Crystal	Space group	Method	ΔH_f [eV/atom]
CdNa2SiO4	Pc	DFT-r2SCAN	-2.23